Simulation summary

a Si dangling bond (backed by two O and one Si) with added H near the interface of SiO2 on Si0.75Ge0.25(110) strained to Si, 1.4 Å into the amorphous SiO2 from interface 1 by r2SCAN meta-GGA (remark: one site in one model; a lower structure may be missing; the same calculation in HSE06 missed its lab check) -> binding energy (positive if bound) relative to interstitial H 9.5 Å into the Si0.75Ge0.25 (Fermi level at the VBM of Si0.75Ge0.25) 2.70 eV, binding energy (positive if bound) relative to interstitial H 9.5 Å into the Si0.75Ge0.25 (Fermi level at mid-gap of Si0.75Ge0.25) 3.03 eV, binding energy (positive if bound) relative to interstitial H 9.5 Å into the Si0.75Ge0.25 (Fermi level at the CBM of Si0.75Ge0.25) 2.76 eV